DFT-HSE06 predicts that GaMoO4 in C2/m has a calculated E$_{g}$ (direct) of 2.15 eV.